formula; case; functional; remark; result
AlB2-type HfB2; crystal structure from r2SCAN; r2SCAN with spin–orbit coupling + Boltzmann transport with a constant mean free path; the same calculation in r2SCAN missed its lab check; "ordinary RH at 295 K (H ∥ a, low-field limit, negative if electron-like) -18.4 ×10⁻¹⁰ m³/C; initial slope dρ_H/dB of the ordinary Hall resistivity at 295 K for B ∥ c (negative if electron-like) -10.8 ×10⁻¹⁰ m³/C; ordinary RH at 295 K (low-field limit, directional average, negative if electron-like) -15.9 ×10⁻¹⁰ m³/C"
clean InN(10-10); reaction Zn (adatom) + In (top layer) → Zn (top layer) + In (adatom) (an adatom's exchange into the top layer), 1.61 nm² cell; RPBE//r2SCAN+rVV10; not checked against measurements; "reaction barrier 0.88 eV; reverse activation energy 1.69 eV"
clean Mo(110); "reaction MoO2Cl2 → MoO2Cl* + Cl* at a full inhibitor layer of isopropanol (bound by iPrOH → C3H7O* + ½ H2; 3.9 per nm²), less one molecule per cell,, at a gas pressure of 10 Pa, in a 1.54 nm² simulation cell"; transition-state theory on optB88-vdW//r2SCAN+rVV10; "not checked against measurements; an upper limit; with estimated vibrations"; "log10 of the net rate per site in s⁻¹ at 250 °C, for this reaction in the absence of competing ones 4.2; log10 of the net rate per site in s⁻¹ at 400 °C, for this reaction in the absence of competing ones 4.2; log10 of the net rate per site in s⁻¹ at 550 °C, for this reaction in the absence of competing ones 4.1"
gas-phase dissociative electron attachment e⁻ + HfCl2(NEtMe) → HfCl(NEtMe)⁻ + Cl; -; r2SCAN-D4//ωB97X-D3(BJ); not checked against measurements; thermochemical threshold Eth(0 K) 4.87 eV
amorphous SiO2 of ordinary density, built by bond switching; one CH4 molecule, at one cell's bottleneck, in a ring of 10 Si and 10 O atoms, centred 2.54 Å from the nearest atom of the undisturbed glass, closest contact H to O 2.16 Å; rev-vdW-DF2 on r2SCAN+rVV10 geometries; "not checked against measurements; the glass is a bond-switching model"; "Ea for permeation (highest transition state on the easiest route through the glass vs. the free gas) 0.62 eV; bottleneck energy of the easiest diffusion path through the glass, relative to the most stable site 0.88 eV"
aqueous species Cu(C7H3NO4)(H2O)⁻; "distorted T-shaped, singlet, ligand bound by 1 carboxyl O and 1 ring N; ligand, in any protonation state: dipicolinate"; B3LYP-D4/C-PCM with no outer waters; -; "bond length r(O-H) at the H bearing the most positive charge 0.970 angstrom; zero-point vibrational energy 313.5 kJ mol⁻¹; CN(Cu) 3"
wurtzite GaN doped with 33.3% Gd on the cation sites; (0001) growth plane, +1% biaxial strain, disorder represented by a single quasi-random Ga32Gd16N48 supercell; r2SCAN+rVV10; not checked against measurements; piezoelectrically stiffened longitudinal sound velocity along the c axis 5.88 km/s
isolated system of one neutral fluorine atom and one neutral platinum atom; lowest electronic state found, relative to the separated-atom limit; scalar-relativistic CCSD(T); "not checked against measurements; lacks spin-orbit coupling, which matters here"; "interatomic potential at 1.4 Å 3.749 eV; interatomic potential at 1.5 Å 0.078 eV; interatomic potential at 1.6 Å -1.927 eV"